{"formula": "antiperovskite Co4N", "case": "Mg substitutional on Co (Mg_Co) (12-fold site), 12.5% Mg doping", "xc": "PBEsol+DMFT", "largest persistent d-electron local moment in the paramagnet [Bohr magnetons]": 1.667, "max. instantaneous d moment [Bohr magnetons]": 1.891}
{"formula": "NiAlNO (100)", "sg": "P4/nmm, tetragonal", "case": "3.5-Å-thick slab", "xc": "PBEsol+DMFT", "largest persistent d-electron local moment in the paramagnet [Bohr magnetons]": 0.223, "max. instantaneous d moment [Bohr magnetons]": 1.139}
{"formula": "MnB2", "sg": "P6/mmm, hexagonal", "case": "N substitutional on B (N_B), 1/16 substitution", "xc": "PBEsol+DMFT", "largest persistent d-electron local moment in the paramagnet [Bohr magnetons]": 1.865, "max. instantaneous d moment [Bohr magnetons]": 2.516}
{"formula": "Mo2STe3", "sg": "Pmm2, orthorhombic", "case": "neutral S-on-Mo antisite (S_Mo) (site 1 of 4), supercell of 24 atoms", "xc": "PBEsol+DMFT", "largest persistent d-electron local moment in the paramagnet [Bohr magnetons]": 0.529, "max. instantaneous d moment [Bohr magnetons]": 1.862}
{"formula": "CuTa2O6", "sg": "P-1", "case": "(001) surface, 11.9 Å film", "xc": "PBEsol+DMFT", "remark": "not the ground state", "largest persistent d-electron local moment in the paramagnet [Bohr magnetons]": 0.866, "max. instantaneous d moment [Bohr magnetons]": 0.949}
{"formula": "Sr3Mn2FeO9", "sg": "P3m1, trigonal", "xc": "PBEsol+DMFT", "largest persistent d-electron local moment in the paramagnet [Bohr magnetons]": 3.536, "max. instantaneous d moment [Bohr magnetons]": 3.719}
{"formula": "MgCo6Zn6", "sg": "Immm, orthorhombic", "xc": "PBEsol+DMFT", "largest persistent d-electron local moment in the paramagnet [Bohr magnetons]": 0.766, "max. instantaneous d moment [Bohr magnetons]": 1.505}
{"formula": "MgRuCo2C", "sg": "P4/mmm, tetragonal", "xc": "PBEsol+DMFT", "largest persistent d-electron local moment in the paramagnet [Bohr magnetons]": 0.552, "max. instantaneous d moment [Bohr magnetons]": 1.489, "mass enhancement m*/m": 1.973}
{"formula": "VW4CN4", "sg": "P3m1, trigonal", "case": "neutral W-on-vanadium antisite (W_V), supercell of 40 atoms", "xc": "PBEsol+DMFT", "largest persistent d-electron local moment in the paramagnet [Bohr magnetons]": 0.128, "max. instantaneous d moment [Bohr magnetons]": 1.722}
{"formula": "MnPt5 (100)", "sg": "Cmmm, orthorhombic", "case": "7.7-Å-thick slab", "xc": "PBEsol+DMFT", "largest persistent d-electron local moment in the paramagnet [Bohr magnetons]": 4.212, "max. instantaneous d moment [Bohr magnetons]": 4.282}
{"formula": "CaCoS2", "sg": "Pmmn", "xc": "PBEsol+DMFT", "largest persistent d-electron local moment in the paramagnet [Bohr magnetons]": 0.469, "max. instantaneous d moment [Bohr magnetons]": 1.501, "mass enhancement m*/m": 1.805}
{"formula": "ZrCoPt2 (100)", "sg": "I4/mmm, tetragonal", "case": "3.9-Å-thick slab", "xc": "PBEsol+DMFT", "largest persistent d-electron local moment in the paramagnet [Bohr magnetons]": 1.620, "max. instantaneous d moment [Bohr magnetons]": 1.877, "mass enhancement m*/m": 3.695}
{"formula": "Co2AlSi", "case": "film with its surfaces parallel to the (110) planes, thickness t ≈ 8 Å (ordered-cell indices), In substitution at the outermost Al sites", "xc": "PBEsol+DMFT", "largest persistent d-electron local moment in the paramagnet [Bohr magnetons]": 0.320, "max. instantaneous d moment [Bohr magnetons]": 1.371, "mass enhancement m*/m": 1.565}
{"formula": "NaFeO6I", "sg": "P312, trigonal", "xc": "PBEsol+DMFT", "largest persistent d-electron local moment in the paramagnet [Bohr magnetons]": 2.089, "max. instantaneous d moment [Bohr magnetons]": 2.388}
{"formula": "Fe3Al4", "sg": "I4/mmm, tetragonal", "xc": "PBEsol+DMFT", "largest persistent d-electron local moment in the paramagnet [Bohr magnetons]": 1.109, "max. instantaneous d moment [Bohr magnetons]": 1.979}
{"formula": "ZrMnPt2", "sg": "I4/mmm", "case": "(100) surface, 8.0 Å film", "xc": "PBEsol+DMFT", "largest persistent d-electron local moment in the paramagnet [Bohr magnetons]": 4.125, "max. instantaneous d moment [Bohr magnetons]": 4.184}
{"formula": "Hf2V3Fe", "sg": "P6_3/mmc, hexagonal", "xc": "PBEsol+DMFT", "largest persistent d-electron local moment in the paramagnet [Bohr magnetons]": 0.198, "max. instantaneous d moment [Bohr magnetons]": 1.910, "mass enhancement m*/m": 1.240}
{"formula": "Fe2Si (10-10)", "sg": "P-62m, hexagonal", "case": "11.1-Å-thick slab", "xc": "PBEsol+DMFT", "largest persistent d-electron local moment in the paramagnet [Bohr magnetons]": 2.180, "max. instantaneous d moment [Bohr magnetons]": 2.509}
{"formula": "Rb3CrO8", "sg": "I-42m, tetragonal", "xc": "PBEsol+DMFT", "largest persistent d-electron local moment in the paramagnet [Bohr magnetons]": 1.111, "max. instantaneous d moment [Bohr magnetons]": 1.836}
{"formula": "FeZn", "sg": "P4/mmm, tetragonal", "xc": "PBEsol+DMFT", "largest persistent d-electron local moment in the paramagnet [Bohr magnetons]": 1.956, "max. instantaneous d moment [Bohr magnetons]": 2.365}
{"formula": "Fe7Ni", "sg": "P4/mmm, tetragonal", "case": "Co substitutional on Ni (Co_Ni), 1/4 substitution", "xc": "PBEsol+DMFT", "largest persistent d-electron local moment in the paramagnet [Bohr magnetons]": 0.917, "max. instantaneous d moment [Bohr magnetons]": 2.020}
{"formula": "Co2Ni3Al2", "sg": "C2/m", "case": "(100) surface, 7.5 Å film", "xc": "PBEsol+DMFT", "largest persistent d-electron local moment in the paramagnet [Bohr magnetons]": 1.297, "max. instantaneous d moment [Bohr magnetons]": 1.702, "mass enhancement m*/m": 3.597}
{"formula": "MnTe2", "sg": "Cmcm, orthorhombic", "xc": "PBEsol+DMFT", "largest persistent d-electron local moment in the paramagnet [Bohr magnetons]": 3.328, "max. instantaneous d moment [Bohr magnetons]": 3.519}
{"formula": "V2TiMoO8", "sg": "Cmm2, orthorhombic", "xc": "PBEsol+DMFT", "largest persistent d-electron local moment in the paramagnet [Bohr magnetons]": 1.853, "max. instantaneous d moment [Bohr magnetons]": 2.161}
{"formula": "FeIr2", "sg": "P-3m1", "case": "(11-20) surface, 5.3 Å film", "xc": "PBEsol+DMFT", "largest persistent d-electron local moment in the paramagnet [Bohr magnetons]": 2.717, "max. instantaneous d moment [Bohr magnetons]": 2.912}
{"formula": "Ba3Mn2WO9", "sg": "P-3m1, trigonal", "case": "neutral Li in an interstitial position (Li_i), supercell of 30 atoms", "xc": "PBEsol+DMFT", "largest persistent d-electron local moment in the paramagnet [Bohr magnetons]": 4.538, "max. instantaneous d moment [Bohr magnetons]": 4.593}
{"formula": "Mn2AlB2", "sg": "P4/mbm, tetragonal", "case": "Ti substitutional on Mn (Ti_Mn), 1/12 substitution", "xc": "PBEsol+DMFT", "largest persistent d-electron local moment in the paramagnet [Bohr magnetons]": 0.601, "max. instantaneous d moment [Bohr magnetons]": 1.881}
{"formula": "Ta2WVS8", "sg": "Pmm2, orthorhombic", "xc": "PBEsol+DMFT", "largest persistent d-electron local moment in the paramagnet [Bohr magnetons]": 0.859, "max. instantaneous d moment [Bohr magnetons]": 1.940, "mass enhancement m*/m": 1.554}
{"formula": "Ni2Al2Se5", "sg": "P-3m1, trigonal", "case": "two-dimensional crystal, 1-layer slab", "xc": "PBEsol+DMFT", "remark": "not the ground state", "largest persistent d-electron local moment in the paramagnet [Bohr magnetons]": 0.294, "max. instantaneous d moment [Bohr magnetons]": 1.085, "mass enhancement m*/m": 1.615}
{"formula": "CuAl2-type FeSn2", "case": "Ir substitutional on Fe (Ir_Fe), 1/8 substitution", "xc": "PBEsol+DMFT", "remark": "not the ground state", "largest persistent d-electron local moment in the paramagnet [Bohr magnetons]": 1.743, "max. instantaneous d moment [Bohr magnetons]": 2.268}
{"formula": "CrAlF6 (11-20)", "sg": "R-3, rhombohedral", "case": "9.9-Å-thick slab", "xc": "PBEsol+DMFT", "largest persistent d-electron local moment in the paramagnet [Bohr magnetons]": 2.942, "max. instantaneous d moment [Bohr magnetons]": 3.021}
{"formula": "Ta4V2MnCo5", "sg": "Amm2", "xc": "PBEsol+DMFT", "largest persistent d-electron local moment in the paramagnet [Bohr magnetons]": 1.205, "max. instantaneous d moment [Bohr magnetons]": 2.313, "mass enhancement m*/m": 1.469}